Computed values

formula & case & method & remark & electron barrier height for polarization directed away from the interface [eV] & conduction-band offset from the electrode Fermi level (P toward the interface) [eV] & EF − EV at the interface that the polarisation points away from [eV] & hole Schottky barrier height with polarization pointing toward the interface [eV] \\
\hline
a shorted capacitor of polar (Pca21) Hf0.5Zr0.5O2 (001) between Ti-ended TiN(111) electrodes & 8 cation planes thick, ordered alloy, rock-salt TiN strained to fit the film, abrupt single-domain model, polarization counted from cubic fluorite, with W in place of the metal of the electrode's first plane at its top interface, polarized toward the top interface & PBEsol on r²SCAN+rVV10 geometries & the same calculation in HSE06 missed its lab check & 0.79 & 1.38 & 3.25 & 2.66 \\